{"compound": "short-circuited Ru(0001)/Pca2_1-Hf₀.₅Zr₀.₅O₂(111)/Ru(0001) heterostructure", "system": "6 cation planes thick, ordered alloy, hcp Ru strained to fit the film, abrupt single-domain model, polarization counted from cubic fluorite, with 1 O added for each outermost cation at its top interface, polarized away from the top interface", "method": "LDA on r²SCAN+rVV10 geometries", "remark": "not checked against measurements", "shift of the top interface's electron barrier from the stoichiometric interface's [eV]": 0.71}
{"compound": "intermediate minimum on the potential energy surface for the gas-phase oxidative addition Co(CO)₂(NO) + Si₂H₆ → Co(SiH₃)₂(CO)₂(NO)", "system": "singlet spin state, old bonds retained alongside the new", "method": "r²SCAN-D4//ωB97X-D3(BJ)", "remark": "not checked against measurements; spin-contaminated", "enthalpy at 298 K relative to the separated reactants [kJ/mol]": -100.6}
{"compound": "dissociative attachment process e + HfHCl₂ → Cl⁻ + HfHCl in the gas phase", "method": "ωB97M-V//ωB97X-D3(BJ)", "remark": "not checked against measurements; spin-contaminated", "thermochemical threshold energy at 0 K [eV]": 1.72}
{"compound": "gaseous IrMeF", "system": "name: fluoro(methyl)iridium", "method": "CCSD(T)//ωB97X-D3(BJ)", "remark": "not checked against measurements; includes a large, rough spin-orbit shift; a ground state's spin is unsure", "adiabatic electron affinity (the anion is rearranged) [eV]": 2.52}
{"compound": "hydroxylated rutile SnO2(110), with 4.7 terminal OH and 4.7 bridging OH per nm², after replacing 9.3 OH per nm² by Cl", "system": "periodic surface cell, 1.29 nm² in area", "method": "r²SCAN+rVV10", "remark": "sensitive to the slab's thickness", "number of broken back bonds in the cell": 0.0}
{"compound": "Si-site Ni at the (111) twin boundary in NiSi (MnP structure type)", "system": "antisite areal density 1/1.14 nm⁻²", "method": "r2SCAN", "remark": "not checked against measurements; a lower, rearranged form isn't counted; the cut leaves faces that lie above the crystal's plain ones", "Rice-Wang change in the work of separation per antisite atom (negative if embrittling) (antisite atom at its most stable site on either fracture surface) [eV]": 0.42, "change in the work of separation per area (antisite atom at its most stable site on either fracture surface) [J/m²]": 0.06, "free-surface segregation energy from a substitutional site in bulk NiSi (negative if bound) (antisite atom at its most stable site on either fracture surface) [eV]": -0.53}
{"compound": "C₃H₂O₄²⁻(aq)", "system": "singlet; ligand, in any protonation state: malonate", "method": "B3LYP-D4/C-PCM with no outer waters", "highest harmonic wavenumber [cm-1]": 3112}
{"compound": "4H-silicon carbide", "system": "Pt interstitial (Ptᵢ), lowest-energy structure taken separately for each charge", "method": "r2SCAN", "remark": "not checked against measurements", "lowest principal value of the elastic dipole (positive if it expands the crystal) (charge +1, Fermi level at the valence band top) [eV]": 21.3, "middle principal value of the elastic dipole (positive if it expands the crystal) (charge +1, Fermi level at the valence band top) [eV]": 31.1, "highest principal value of the elastic dipole (positive if it expands the crystal) (charge +1, Fermi level at the valence band top) [eV]": 39.8}